Simulation summary

amorphous form of Ga2O3, Ga atom (neighbours O at 1.82, 1.86, 1.86 and 1.87 Å; nearest metal Ga at 3.11 Å; 4.95 Å from the defect) at an O vacancy with one H 2.1 Å away (charge 0; as H on metal; the missing O was bonded to 3 Ga; the metals nearest to the vacant site are Ga at 1.1 Å, Ga at 1.8 Å, Ga at 3.0 Å, Ga at 3.5 Å and Ga at 3.7 Å) by HSE06 on r2SCAN geometries (remark: not checked against measurements; a learned potential made the glass; this method's Ga and In couplings were 30 to 70% too small in two measured radicals; the isotropic part lacks core polarization; this form is never the stable one in HSE06) -> isotropic hyperfine coupling a_iso of gallium-69 11.5 MHz, smallest-magnitude principal component of the ⁶⁹Ga HFC tensor 10.9 MHz, ⁶⁹Ga hyperfine principal value (intermediate in magnitude) 11.0 MHz, largest-magnitude principal value of the ⁶⁹Ga hyperfine tensor 12.6 MHz